Task: estimate the HSE06+D3 result for HfSe<sub>2</sub> in No. 166 (-3% equibiaxial strain in (0001)).
Answer: unit cell dimension a 3.625 Å, unit-cell edge length c 19.70 Å, crystallographic density D<sub>x</sub> 7.476 g/cm³, mean nearest-neighbour (NN) spacing 2.636 Å, minimum first-shell coordination distance d<sub>min</sub> of Se 2.636 Å and d<sub>max</sub> from Se to its first coordination shell 2.636 Å
Measurements on unstrained HfSe2 (P-3m1) find a density of 7.46 g/cm³.

Q: What does HSE06 give for Y<sub>3</sub>Sc<sub>2</sub>InN<sub>6</sub> in No. 12?
A: The shear sound speed (polycrystalline) is 4.607 km s⁻¹ and the Debye temperature from elastic constants is 642.7 K.

Task: estimate the MS-PBEl result for CoIr3Sb4Te4 in R3.
Answer: ΔE<sub>f</sub> -0.39 eV atom⁻¹

Q: What does LDA give for Mg<sub>3</sub>BN<sub>3</sub> in No. 123 (ε = +2.4% along [001], all other strain components zero)?
A: The calculated band-gap energy is 0.46 eV.